When [Zr(OH)2(H2O)6]²⁺ + C2H4O2 = [Zr(C2H3O2)(OH)(H2O)5]²⁺ + 2 H2O (aqueous) (ligand, in any protonation state: acetate) is calculated with ωB97M-V/SMD//B3LYP-D4 with 12 explicit outer waters (remark: not checked against measurements, and ωB97M-V/SMD's mean absolute error on binding constants is 2.5 log units), the log K at 25 °C is 3.3 and the standard Gibbs free energy of reaction at 25 °C is -18.9 kJ/mol.

When the Ta(110) surface carrying 19.6 adsorbed chlorine atoms per nm², with no termination before adsorption (0.92 nm^2 surface supercell) is calculated with RPBE//r²SCAN+rVV10 (remark: a rebuilt layer, which a real surface needn't reach; r2SCAN+rVV10 missed its lab check on level shifts), the work function Φ is 4.78 eV and the Δφ vs. the unmodified surface is 0.15 eV.